Ag7Cu in Cmmm, no. 65; HSE12s; N(E) within ~0.4 eV of E_F: 0.226 states/eV per atom
Ba3LaO4 in C2/m, (010) surface, 5.7 Å film; r²SCAN+D3(BJ)-ATM; N(E) within ~0.2 eV of E_F: 0.261 states/eV per atom
Rb2PdH2 (001) surface in I4/mmm, no. 139, film thickness 12.7 Å; HSE06; IP: 2.16 eV
Ba5Ga5Sn in P-6m2, no. 187, neutral antisite Sn on the Ga sublattice (4-fold site), 33-atom cell, chemical potentials of the pure elements; SevenNet-l3i5 (machine-learned potential); defect formation enthalpy ΔH_f: -0.03 eV
NaAgGa2Te4 in I-4, no. 82; HSE06; heat of formation: -0.54 eV/atom
Sc4Hf3TaN8 in R-3m, no. 166, Mo atom occupying a Hf lattice site, 1 out of 6; SOGGA; N(E) within ~0.4 eV of E_F: 0.270 states/eV per atom
InAl3As4 in P3m1; mBJ; theoretical maximum gap around the Fermi energy: 1.749 eV; theoretical HOMO-LUMO gap: 1.749 eV
Hf5Ge3 in P63/mcm, no. 193, Co atom occupying a Ge lattice site, 1 out of 12; r2SCAN; N(E) within ~0.4 eV of E_F: 0.539 states/eV per atom
LiTlZnSe2 (010) surface in C2/m, no. 12, film thickness 8.3 Å; r2SCAN; IP: 5.20 eV
SrCaAu2Ga2 in P-3m1, (11-20) surface, 4.6 Å film; r2SCAN; mean nearest-neighbour distance: 2.724 angstrom; separation of the film's two opposite outermost atomic planes: 3.511 angstrom; separation of the closest pair of atoms: 2.574 angstrom
Ta2WS5Se in Cm; OFR2; N(E) within ~0.2 eV of E_F: 0.567 states/eV per atom
Cu2Ti3O8 in C2/m, no. 12, Zr atom occupying a Ti lattice site (site 1 of 2), 1 out of 6; B3LYP (remark: not the ground state); theoretical maximum gap around the Fermi energy: 3.038 eV; theoretical HOMO-LUMO gap: 3.038 eV; total spin magnetic moment of the cell: 4 μB; largest atomic spin magnetic moment: 0.733 μB